DFT results

Q: What does PBE0-D3(BJ)//ωB97X-D3(BJ) give for the gas-phase ion-pair formation e⁻ + SeCl(SMe) → Se(SMe)⁺ + Cl⁻ + e⁻ (remark: not checked against measurements)?
A: The minimum energy thermochemically required for the reaction at 0 K is 7.40 eV.

Q: What does r2SCAN+rVV10 give for zb-GaN:Ca,Ti with Ca on 12.5% and Ti on 12.5% of cation sites (stress-free, one quasi-random Ga36Ca6Ti6N48 cell)?
A: The effective CN of Ga is 3.9, the mean bond length at Ga sites is 1.957 Å, the effective CN of Ti is 3.9, the mean bond length at Ti sites is 1.922 Å, the effective CN of Ca is 4.0 and the mean bond length at Ca sites is 2.255 Å.

Task: estimate the transition-state theory on rev-vdW-DF2//r2SCAN+rVV10 result for the reaction Ru(tmm)(CO)3 → Ru(tmm)(CO)2* + CO* (Ru(tmm)(CO)3 = tricarbonyl(trimethylenemethane)ruthenium) at a full inhibitor layer of aniline (bound by aniline → C6H6N* + ½ H2; 1.9 per nm²) on bare Ru(0001) (1.57 nm² cell, gas at 10 Pa) (remark: not checked against measurements; with estimated vibrations).
Answer: Arrhenius activation energy at 250 °C, relative to the adsorbed state 0.17 eV, log10 of the first-order rate constant for reaction of the adsorbed species, in s⁻¹, at 250 °C 11.5, common logarithm of the rate coefficient for the reverse process (per second) at 250 °C 9.2 and log10 of the site-normalised forward rate (s⁻¹) at 250 °C, reverse step neglected 4.2

Q: What does PBEsol on rescaled r2SCAN geometries give for a free-standing 1.45 nm thick (111) film of Cu (space group Fm-3m) (7 atomic layers) (remark: this method missed its lab check on elements' work functions)?
A: The work function Φ is 4.92 eV.

Q: What does LDA give for monoclinic P21/c ZrO2 co-doped with Ba (3.12%) and Ta (6.25%) on the cation sublattice (stress-free, one quasi-random Zr29Ta2BaO64 cell) (remark: not checked against measurements)?
A: The tr(ε∞)/3 is 5.37.

Task: estimate the RPBE//rev-vdW-DF2 result for the splitting of CH2NH2* into CH2* and NH2* on the tetragonal WSi2(112) surface with silicon as the outermost layer.
Answer: reaction barrier measured from the adsorbed reactant 1.08 eV

Q: What does transition-state theory on rev-vdW-DF2//r2SCAN+rVV10 give for the reaction C6H5O* + H* → phenol at a full inhibitor layer of phenol (bound by phenol + OH* → C6H5O* + H2O; 3.6 per nm²) on amorphous Al2O3 with 7.2 OH per nm² (1.11 nm² cell) (remark: r2SCAN+rVV10 missed its lab check on layers' densities and losses; one patch of a glass that a learned potential made; the loss may only thin the layer; the slab has a lower form)?
A: The log10 of the net rate per site in s⁻¹ at 150 °C, for this reaction in the absence of competing ones is 7.0, the log10 of the net rate per site in s⁻¹ at 250 °C, for this reaction in the absence of competing ones is 8.5, the log10 of the net rate per site in s⁻¹ at 350 °C, for this reaction in the absence of competing ones is 9.2 and the log10 of the net rate per site in s⁻¹ at 450 °C, for this reaction in the absence of competing ones is 9.7.

Q: What does r2SCAN+rVV10 give for Y,Mo co-doped antipolar orthorhombic Pbca ZrO2 with 12.5% Y and 6.25% Mo on the cation sites (stress-free, one quasi-random Zr26Y4Mo2O64 cell) (remark: not checked against measurements)?
A: The energy relative to the polar orthorhombic Pca2_1 phase is -3.9 meV per formula unit.